amorphous Ga-Zn oxide (Ga:Zn = 2:1), O atom (bonded to 1 Ga and 3 Zn; 3.70 Å from the defect) at an O vacancy (charge 0; the missing O was bonded to 2 Ga and 1 Zn; nearest metals Ga at 1.7 Å, Zn at 1.7 Å, Ga at 2.4 Å, Ga at 3.2 Å and Ga at 3.5 Å) by LAK on r2SCAN geometries (remark: such values missed their lab check; a learned potential made the glass) => ¹⁷O quadrupolar coupling constant C_Q -1.76 MHz
polar orthorhombic (Pca21) HfO₂ with Ti on 12.5% of the cation sites, epitaxially strained to the (111) plane of the polar phase at -2% biaxial strain, in its own lowest-energy orientation, single Hf₂₈Ti₄O₆₄ SQS by r2SCAN+rVV10 => crystal volume per cation-sublattice site 31.73 Å^3, mean in-plane stress (tensile positive) -8.8 GPa
amorphous In-Ga-Zn oxide (In:Ga:Zn = 2:1:3), O atom (bonded to 3 In and 1 Zn; 3.78 Å from the defect) at interstitial H (charge -1; as a hydroxyl; nearest metals Zn at 2.3 Å, Zn at 2.3 Å, Zn at 2.5 Å, Zn at 2.6 Å and Zn at 2.8 Å) by HSE06 on r2SCAN geometries (remark: such values missed their lab check; a learned potential made the glass; metals trap two of the electrons, and in HSE06 such forms are almost never as stable as charge +1; includes a lasting rearrangement of the glass) => ¹⁷O quadrupolar coupling constant C_Q -2.36 MHz
Al-Ca compound Al₂Ca (space group Fd3̄m, no. 227), nearest-neighbor Nᵢ–V_Al pair, in a hole beside the vacant site by RPBE (remark: not checked against measurements) => formation energy above that of the most favorable N site, at the Al-rich extreme where the formation energy of a native defect falls to zero 1.39 eV, formation energy above that of the most favorable N site, at the Ca-rich extreme where the formation energy of a native defect falls to zero 0.41 eV, formation energy above that of the most favorable N site, for chemical potentials at the middle of their allowed range 0.90 eV
rutile titanium(IV) oxide (space group P4₂/mnm, no. 136), Ir_Ti, charge +1, spin 1, about D2h symmetry, nucleus: O with 1 Ir at 1.97 Å and 2 Ti at 1.97 to 1.99 Å, 1.97 Å from the atom with the most spin, mean of 4 alike by DD-PBE0 on HSE06 geometries => ¹⁷O A_iso -2.98 MHz, anisotropic part b of the ¹⁷O hyperfine interaction (A∥ = a_iso + 2b) -7.93 MHz, electric quadrupole interaction constant eQV_zz/h of O-17 -4.81 MHz, spin-up minus spin-down electron count in the atom's Voronoi cell 0.092 electrons
SiO₂/Si₀.₅Ge₀.₅(001) interface with the Si₀.₅Ge₀.₅ strained to Si, Si dangling bond (backed by two Si and one Ge, a model of the Pb1 centre) near the interface, 1.0 Å into the Si0.5Ge0.5 from interface 1, total charge 0, reaction: Si• + HF → Si-F + H by HISS (remark: one path at one site in one model; a route with other bond changes is lower; the released atom ends up bonded, not free; not checked against measurements) => forward activation energy 2.01 eV, back-reaction barrier, Eb,rev 1.70 eV
(101)-oriented α-cristobalite SiO₂ with a single-silanol surface concentration of 4.9 × 10¹⁴ cm⁻², C atom (in C4H10AlO3; bonded to 2 H, C and Al) of the adsorbed product of the step O-AlEt2* + O3 → O-AlEt(OOOEt)* (earlier: AlEt3 monomer binds at O-H and loses Et as C2H6), 0.61 nm⁻² coverage by r2SCAN ΔSCF on r2SCAN+rVV10 geometries (remark: not checked against measurements; the product may have lower forms) => ΔBE(C 1s) vs. C bonded to 2 H, C and Al in AlEt3(g) -0.42 eV, C 1s core-level shift, initial-state term, relative to C with 2 H, C and Al neighbors in gaseous Al(C2H5)3 0.00 eV, final-state relaxation contribution to the C 1s XPS shift relative to C bonded to 2 H, C and Al in the gas-phase AlEt3 molecule -0.42 eV
bare (111)-oriented iridium surface, N atom (in a molecule with no bond to the surface; bonded to 2 C and Si) of intact adsorbed SiH3(NiPr2), 0.98 nm⁻² coverage by RPBE ΔSCF on r2SCAN+rVV10 geometries (remark: not checked against measurements; at best metastable, as a reacted form is lower) => ΔBE(N 1s) vs. N bonded to 2 C and Si in SiH₃(NiPr₂)(g) (adsorbate-free surface work function added) -0.79 eV
hafnium zirconate (space group Pc, no. 7), Ti_Hf, N↑ − N↓ equivalent to 1 μB at q = +1 and 0 μB at q = 0 by HISS (remark: the same atoms are lower as another defect; the host itself traps this carrier about as well; this method missed its lab check) => (+/0) defect level above the top of the valence band 1.02 eV, (+/0) defect level below the bottom of the conduction band 5.48 eV
gaseous PtMe3(NH2), name: amidotrimethylplatinum by binary-encounter-Bethe (BEB) theory on G0W0 levels//ωB97X-D3(BJ) (remark: not checked against measurements) => maximum total EI cross section 20.8 Å², electron energy at the peak of the ionisation cross section 72 eV
the reactant complex of the gas-phase abstraction Rh(acac)(cod) + CH3 → Rh(CH3C(O)CHC(CH2)O)(cod) + CH4, doublet; acac: acetylacetonate, cod: 1,5-cyclooctadiene by PBE0-D3(BJ)//ωB97X-D3(BJ) (remark: not checked against measurements) => ΔH_298 with respect to the isolated reactants -51.5 kJ mol⁻¹
[NiCl₄(H₂O)₂]⁻(aq), octahedral, spin multiplicity 2 by B3LYP-D4/C-PCM with no outer waters => shortest Ni–Cl bond length 2.275 angstrom, d_max(Ni–Cl) 2.287 angstrom, r(Ni–O_water) 2.181 angstrom
theta-Al2O3 (space group C2/m), Mg on Al's site next to N on O's site, in its lowest form at each charge by HSE06 (remark: not checked against measurements) => relaxation volume ΔV_rel of the +1 charge state, Fermi energy at the valence band edge 8.6 Å^3, charge-state +1 relaxation volume, Fermi level pinned to the conduction band edge 15.9 Å^3
Ga_Si close to the SiO₂–Si₃N₄ interface, a-SiO₂ side, 1.1 Å from interface 2, local coordination 1 N + 3 O by HSE06 (remark: one site in one model; this method missed its lab check) => ε_vert(0→-1) − E_VBM(a-Si₃N₄) 1.15 eV, relaxation energy after the vertical transition from charge 0 to -1 1.03 eV, ΔQ (0/-1) 1.9 amu^½ Å
transition state of the gas-phase ligand exchange TiH(CH3)Cp2 + SiH4 → TiH2Cp2 + SiH3CH3, singlet pathway by ωB97X-D3(BJ) => bond-breaking Ti···C distance 2.46 angstrom, Mayer bond order of the breaking Ti–C bond 0.49, bond-breaking Si···H distance 1.70 angstrom, Mayer bond order of the breaking Si–H bond 0.34, length of the developing titanium–hydrogen bond 1.69 angstrom, Ti–H Mayer bond order (forming bond) 0.47
single-layer WS₂ with an amorphous HfO₂ overlayer, O atom (bonded to 4 Hf at 2.07 to 2.34 Å; 2.4 Å from the defect's centre; 6.1 Å into the amorphous HfO2 from the other interface) at an O vacancy (charge 0; 6.2 Å into the amorphous HfO2 from the interface) in a stack by r2SCAN ΔSCF on HSE06+D3(BJ) geometries (remark: atoms' shifts narrowly missed their lab check; one small model of the interface) => O 1s core-level shift with respect to the mean binding energy in the interior of a-HfO₂ without the defect 0.28 eV
elementary step MoF₆* → MoF₅* + F* on Si-terminated MoSi₂(112) (tetragonal phase) at an initial F* coverage of 7.3 nm⁻², surface cell area 1.24 nm² by rev-vdW-DF2 (remark: this method missed its lab check on clean surfaces' barriers; the surface itself rearranges; the layer rearranges into a higher form than its reference, and a lower one may exist; may include a further rebuilding of the surface; any barrier to entering the layer is left out; the saddle is mainly another motion than the bond's breaking) => Ea,app (from the gas-phase reactant) -0.50 eV
silicon dangling bond back-bonded to three silicon atoms near the interface of Al₂O₃ with Si(001), 0.9 Å into the Si from interface 1, the upper (001) face of Si against Al2O3, total charge +1, reaction: Si-H → bare Si + H in a nearby bond by HSE06 (remark: one path at one site in one model; this method missed its lab check) => transition-state energy relative to the neutral passivated site and a hole at the silicon valence-band edge 1.82 eV
aluminum trifluoride, F knock-on, α-AlF₃ structure, PKA bonded to 2 Al, 176-atom cell, T = 0 K, PKA direction [0.7 0.3 -1 0.95], 28° off the closest bond direction, path passing 0.8 Å from the F atom 5.0 Å downstream by r2SCAN molecular dynamics => peak kinetic energy of any non-PKA atom (11.9 eV recoil) 3.3 eV, peak kinetic energy of any non-PKA atom (14.3 eV recoil) 4.0 eV, peak kinetic energy of any non-PKA atom (17.2 eV recoil) 4.7 eV, peak kinetic energy of any non-PKA atom (20.6 eV recoil) 5.7 eV, peak kinetic energy of any non-PKA atom (24.8 eV recoil) 6.6 eV, peak kinetic energy of any non-PKA atom (29.7 eV recoil) 7.8 eV
amorphous oxide with a metal composition of In:Ga:Zn = 1:3:6, O atom (bonded to 1 Ga and 2 Zn; 2.56 Å from the defect) at an O vacancy holding one H (charge -1; as H on metal; the missing O was bonded to 2 Ga and 1 Zn; nearest metals Ga at 1.7 Å, Zn at 1.9 Å, Ga at 2.5 Å, Zn at 3.2 Å and Ga at 3.3 Å) by r2SCAN (remark: not checked against measurements; a learned potential made the glass; it may ionize in a larger cell; metals trap two of the electrons, and in HSE06 such forms are almost never as stable as charge +1; without the cell's charged background, about 0.2 eV higher per unit of positive charge; with the core hole its sign may differ) => initial-state oxygen 1s core-electron binding energy minus its mean value in the film without defects -0.32 eV, initial-state contribution to the O 1s binding energy shift, referenced to the same atom with no defect present 0.16 eV
gaseous ScH(tBu)2, name: bis(tert-butyl)hydridoscandium by ωB97X-D3(BJ) => zero-point vibrational energy (ZPVE) 6.650 eV
zinc-blende GaAs (space group F-43m), C on As's site next to Te on As's site, charge 0, Cs symmetry, local vibrational mode: the 3rd highest of 3, mainly a stretch of Ga-C by RPBE at r2SCAN's lattice => harmonic wavenumber for a supercell of 64 lattice sites with single-k-point sampling 548 cm⁻¹
Zr (space group P63/mmc), interstitial Li by r2SCAN => atomic magnetic moment of lithium 0 μB, relaxation volume ΔV_rel 13.3 Å^3, shortest lithium-zirconium distance 2.33 angstrom
indium aluminum arsenide (In₃AlAs₄) (space group P4̄3m, no. 215), Re_Al, atomically ordered alloy by r2SCAN+rVV10 with HSE06 band edges (remark: such peaks were too low in GaN) => free-to-bound emission peak (radiative hole capture, initial q = 0) 0.51 eV
elemental silicon, nearest-neighbor Bi_Si–Nᵢ pair, N↑ − N↓ equivalent to 0 μB at q = +2 and 1 μB at q = +1 by DD-r2SCAN (remark: such values missed their lab check) => vertical luminescence energy for conduction-band electron capture, initial defect charge +2 0.94 eV, vertical excitation energy from the VBM to the defect level, initial charge state +2 0.20 eV
an O vacancy near the interface of amorphous HfO2 on amorphous In3GaZn2O8, 2.8 Å into the amorphous In3GaZn2O8 from interface 2, total charge +2, reaction: H in the O vacancy + H on a nearby anion → the vacancy + H2 by HSE06 (remark: one path at one site in one model; the vacancy has moved by the end; the reactants have a lower arrangement; not checked against measurements) => ΔE = E_final − E_initial 0.57 eV
N on O's site with added H near the interface of amorphous HfO2 on amorphous In2O3, 0.6 Å into the amorphous In2O3 from interface 1 by HSE06 (remark: one site in one model; one charge is only metastable; the glass itself may hold the carrier; the passivant doesn't stay bonded at the defect; includes a wider rearrangement of the stack; an unsure charge correction; its depth differs with its charge; this method missed its lab check) => thermodynamic transition level ε(+6/+5) relative to the valence band maximum of amorphous In₂O₃ 2.56 eV
Ru(0001), with a quarter layer of O in hcp hollows (2×2), C atom (bonded to 2 H and 2 C; one of 2 alike) of intact adsorbed BuPO3H2, coverage 0.57 per nm² by RPBE ΔSCF on r2SCAN+rVV10 geometries (remark: not checked against measurements) => core-level C 1s binding-energy shift (relative to C bonded to 2 H and 2 C in gaseous BuPO3H2, a mean over 2 such atoms, after adding the adsorbate-free surface's work function) -1.19 eV
OH-terminated m-HfO₂(1̄11) (terminal OH: 2.3 nm⁻², bridging OH: 2.3 nm⁻²), C atom (bonded to N and 3 C; one of 2 alike) of intact adsorbed Mo(NtBu)2(NMe2)2, 0.57 nm⁻² coverage by PBEsol ΔSCF on r2SCAN+rVV10 geometries (remark: its lab check passed, but had no case like this) => C 1s binding energy (referenced to the vacuum level of the adsorbate-free surface, calibrated to one measured line) 291.02 eV
amorphous oxide with a metal composition of In:Ga:Zn = 5:1:3, O atom (bonded to 3 In and 1 Zn at 2.00 to 2.27 Å), sample 6, generated by quenching, no defect introduced by LAK on r2SCAN geometries (remark: such values missed their lab check; a learned potential made the glass) => ¹⁷O quadrupolar coupling constant C_Q -2.07 MHz
copper (space group Fm3̄m, no. 225), Co_Cu + H_i defect complex, separated by 1.82 Å, 4 host atoms adjacent to both, 5 Cu around H, 108-site supercell by r2SCAN => excess relaxation volume of the pair over the two separated defects combined -0.2 Å^3, max. displacement of a matrix atom 0.05 angstrom, net Bader charge of cobalt 0.21 e, shortest cobalt-copper distance 2.51 angstrom, displacement of Co from the ideal lattice site 0.03 angstrom, net Bader charge of hydrogen -0.30 e
amorphous oxide with a metal composition of In:Ga:Zn = 1:3:2, In atom (bonded to 6 O; 3.61 Å from the defect) at interstitial H (charge -1; as a hydroxyl; nearest metals Zn at 2.3 Å, Zn at 2.4 Å, Ga at 2.6 Å, In at 2.6 Å and In at 3.0 Å) by HSE06 on r2SCAN geometries (remark: such values missed their lab check, which had only other elements; a learned potential made the glass; metals trap two of the electrons, and in HSE06 such forms are almost never as stable as charge +1) => ¹¹⁵In nuclear quadrupole coupling constant (C_Q) 120 MHz